formula; space group; case; method; remark; result
CrB-type NiB; -; B–Ni exchange defect, charge: 0; DFT (r2SCAN); -; energy cost of swapping two nearby atoms 2.88 eV
Sr6Bi3O2; I4/mmm; (001) surface plane, terminated by Sr over Bi; r2SCAN+rVV10; -; work function Φ 3.7 eV
BaCuSF; P4/nmm; point defect Mg(Cu); hybrid DFT (HSE06); further charges may be stable; "transition level ε(+/-) measured from the VBM 2.64 eV; transition level ε(+/-) measured down from the CBM 0.12 eV"
HfZrO4; Pc; La on Hf's site next to a vacancy of O, an ordered alloy; PBE0; -; "association energy for La(Hf)[0] + Va(O)[2+] → (La(Hf)–Va(O))[2+] (positive if bound) 0.91 eV; association energy for La(Hf)[-] + Va(O)[2+] → (La(Hf)–Va(O))[+] (positive if bound) 1.18 eV; association energy for La(Hf)[-] + Va(O)[+] → (La(Hf)–Va(O))[0] (positive if bound) 1.00 eV; association energy for La(Hf)[-] + Va(O)[0] → (La(Hf)–Va(O))[-] (positive if bound) 0.33 eV; association energy for La(Hf)[-] + Va(O)[-] → (La(Hf)–Va(O))[2-] (positive if bound) 0.25 eV; association energy for La(Hf)[-] + Va(O)[2-] → (La(Hf)–Va(O))[3-] (positive if bound) 0.33 eV"
Cd2ZnTe3; Cc; (010) surface plane, terminated by CdZnTe2 over Te; r2SCAN+rVV10; -; azimuthally averaged tensile surface stress 0.3 N/m
Bi12GeO20; I23; Sn on Bi's site; r2SCAN with HSE06 band edges; -; "transition level ε(+/-) measured from the VBM 2.06 eV; transition level ε(+/-) measured down from the CBM 1.56 eV"
hexagonal perovskite Ba5Nb4O15; -; (10-10) surface plane, terminated by a half-occupied layer of O over Ba2NbO2, from the bulk band edges; hybrid DFT (HSE06); -; CBM depth below vacuum 2.2 eV
InSbS; C2/m; point defect Va(Sb); r2SCAN+rVV10 with HSE06 band edges; -; luminescence band width at 300 K for capture of an electron by the defect with charge 0 0.25 eV
Ca2BiPtO6; P21/c; -; DFT (r2SCAN); -; formation energy -1.8 eV/atom
PdBr; R-3m; -; r2SCAN+rVV10; -; minimum palladium–bromine bond distance d_min 2.56 Å
InSiO3; P-31m; point defect Va(Si); r2SCAN with HSE06 band edges; further charges may be stable; "transition level ε(+/0) measured from the VBM 0.44 eV; transition level ε(+/0) measured down from the CBM 3.91 eV; transition level ε(0/-) measured from the VBM 0.93 eV; transition level ε(0/-) measured down from the CBM 3.42 eV; transition level ε(-/2-) measured from the VBM 1.73 eV; transition level ε(-/2-) measured down from the CBM 2.62 eV"
α-BeCl2; -; point defect H(i), under the most favorable growth conditions for the defect; r2SCAN+rVV10 with HSE06 band edges; further charges may be stable; midgap formation energy 2.86 eV